{"compound": "wolframite InTaO4", "space_group": "P2/c", "system": "Ni substituting for Ta, 1 in 4", "method": "HSE06", "calculated largest eigenvalue gap in the neighborhood of the Fermi level [eV]": 2.036, "calculated HOMO-LUMO gap [eV]": 0.630, "net spin magnetic moment per cell [Bohr magnetons]": 1, "maximum site-projected spin moment [Bohr magnetons]": 0.439}
{"compound": "thallium tantalum fluoride TlTaF₆", "space_group": "R-3m", "method": "HSE06", "calculated largest eigenvalue gap in the neighborhood of the Fermi level [eV]": 5.959, "calculated HOMO-LUMO gap [eV]": 5.959}